4H-CSi, gallium at the silicon position complexed with magnesium at the silicon position, 4H polytype, charge -1, spin 1, on the hexagonal site of Si and the quasi-cubic site of Si, about C1 symmetry, nucleus: Si with 4 C at 1.81 to 1.89 Å, 1.81 Å from the atom with the most spin / DD-PBE0 on HSE06 geometries (remark: the ground state is unsure; the isotropic part lacks core polarization) / isotropic ²⁹Si hyperfine coupling a: 14.7 MHz / axial ²⁹Si hyperfine coupling b (A∥ = a + 2b): -0.43 MHz
reaction AlH2(acac)* → AlH(acac)* + H* on Al/Cu-terminated η2-CuAl(001) (axes b < c < a), acac: acetylacetonate / rev-vdW-DF2 / Al-H distance in the transition state (breaking bond): 3.55 Å / magnitude of the transition state's imaginary frequency (rigid slab): 502 cm-1 / net Bader charge on the adsorbate in the transition state: -1.82 e / zero-point correction to the forward barrier: -0.06 eV
antipolar o-ZrO2 (Pbca) with 6.25% La cation substitution compensated by 1.56% vacancies on the O sublattice, clamped to the polar phase's (001) plane at +3% biaxial strain, in its own lowest orientation, one quasi-random Zr30La2O63 cell / HSE06 on r2SCAN+rVV10 geometries (remark: not checked against measurements) / energy relative to the polar Pca21 film: -1.8 meV per formula unit
α-cristobalite SiO2(101) with 4.9 single silanols per nm², loss peak (mostly the O-H stretch of weakly hydrogen-bonded OH bonded to Si; the higher in wavenumber of 2 such) in the infrared difference spectrum (after less before, reacting groups only, field normal to the surface, 20 cm-1 line width) of the step O-H* + Ru(EtCp)(dmpd) → O-Ru(EtCp)* + Hdmpd (dmpd = 2,4-dimethylpentadienyl), 1.6 nm² cell / r2SCAN+rVV10 (remark: not checked against measurements; the product may have lower forms) / infrared intensity lost (per cell, as that of one line of the same height): 8.5 km/mol